Computed values

formula	space group	case	theory	remark	result
Sr2ZrRuO6	I4/m	+2.4% uniaxial strain along [001], other dimensions held	DFT-PBEsol	-	density of states within about 0.2 eV of the Fermi level 0.268 states/eV per atom; spin polarisation near the Fermi level -95.85 %; largest spin moment on one atom 1.066 μB; energy relative to the unstrained cell 7.821 meV/atom; uniaxial stress, positive in tension 7.887 GPa
Y2NP	R-3m	+0.8% uniaxial strain along [1-100]	DFT (LDA)	-	density of states within about 0.2 eV of the Fermi level 0.134 states/eV per atom
NbW₃TiN₅	P3m1, #156	lattice parameters set to NbW₃CrN₅ values	DFT-PBE	-	density of states within about 0.2 eV of the Fermi level 0.458 states/eV per atom
RuSi2	Fm-3m	on the lattice of CoSi2	DFT (LDA)	-	density of states within about 0.2 eV of the Fermi level 0.580 states/eV per atom; mean Fermi velocity 6.525 10⁵ m/s; elastic constant C11 359.4 GPa; elastic constant C12 399.9 GPa; elastic constant C44 -41.73 GPa
epsilon-Cu₃Sn	Pmmn, #59	ε_biax = +1.5% in the (001) plane	DFT (LDA)	-	density of states within about 0.2 eV of the Fermi level 0.252 states/eV per atom; energy relative to the unstrained cell 2.800 meV/atom; mean in-plane stress, positive in tension 2.238 GPa
MoGeSi	I4mm, #107	-	DFT-PBEsol	doubtful	density of states within about 0.2 eV of the Fermi level 0.125 states/eV per atom
Mo₂CrN₃	P6̄m2, #187	-	DFT-PBE	-	density of states within about 0.2 eV of the Fermi level 0.629 states/eV per atom
InAuSb₂	P3m1, #156	-	revPBE	-	density of states within about 0.2 eV of the Fermi level 0.633 states/eV per atom; mean Fermi velocity 5.458 10⁵ m/s
SiC	I4̄m2, #119	ε_biax = +2% in the (001) plane	DFT-r2SCAN	-	density of states within about 0.2 eV of the Fermi level 0.240 states/eV per atom; mean in-plane stress, positive in tension 2.673 GPa
RuCoNiSi₆	P3m1, #156	under an applied pressure of 3 GPa	DFT-PBE	-	density of states within about 0.2 eV of the Fermi level 0.356 states/eV per atom
TiHfCN	P4/mmm	-2% biaxial strain in the (001) plane	AM05	-	density of states within about 0.2 eV of the Fermi level 0.265 states/eV per atom; mean Fermi velocity 7.255 10⁵ m/s
IrRu₃	R3̄m, #166	-	DFT-PBE	-	density of states within about 0.2 eV of the Fermi level 1.027 states/eV per atom; mean Fermi velocity 6.025 10⁵ m/s
IrAg₂CuAl₂	P4̄m2, #115	under an applied pressure of 16 GPa	DFT (LDA)	-	density of states within about 0.2 eV of the Fermi level 0.302 states/eV per atom
NbWO₅	Amm2, #38	-	DFT-PBEsol	-	density of states within about 0.2 eV of the Fermi level 0.437 states/eV per atom
Heusler TiFe2Sn	Fm-3m	-0.5% biaxial strain in the (001) plane	DFT-PBEsol	doubtful	density of states within about 0.2 eV of the Fermi level 0.135 states/eV per atom
TiN	-	uniaxially strained by +0.5% along [001]	DFT-r2SCAN	-	density of states within about 0.2 eV of the Fermi level 0.413 states/eV per atom; mean Fermi velocity 7.223 10⁵ m/s; energy relative to the unstrained cell 0.312 meV/atom; uniaxial stress, positive in tension 2.536 GPa
Hf3Pt	P63/mmc	at 10 GPa	DFT-PBEsol	-	density of states within about 0.2 eV of the Fermi level 0.934 states/eV per atom
SnBiF	P6̄m2, #187	lattice parameters set to SnSbF values	WC	-	density of states within about 0.2 eV of the Fermi level 0.466 states/eV per atom; mean Fermi velocity 7.353 10⁵ m/s
cubic TaN	-	-	DFT-PBE	doubtful	density of states within about 0.2 eV of the Fermi level 0.384 states/eV per atom
YHfC₄	Pmmm, #47	ε_biax = +1% in the (001) plane	DFT-r2SCAN	-	density of states within about 0.2 eV of the Fermi level 0.194 states/eV per atom
A15 Mo₃Si	Pm3̄n, #223	ε_biax = -1% in the (110) plane	SCAN	doubtful	density of states within about 0.2 eV of the Fermi level 0.404 states/eV per atom
SnReS₄	P6̄m2, #187	-	r²SCAN+D3(BJ)	-	density of states within about 0.2 eV of the Fermi level 0.329 states/eV per atom
VCoNiSi₆	I4mm, #107	ε_biax = +1% in the (001) plane	DFT-PBE	-	density of states within about 0.2 eV of the Fermi level 0.334 states/eV per atom; energy relative to the unstrained cell 1.878 meV/atom; mean in-plane stress, positive in tension 2.018 GPa
Li2ScTaTe4	P2/m	-	DFT-PBEsol	-	density of states within about 0.2 eV of the Fermi level 0.497 states/eV per atom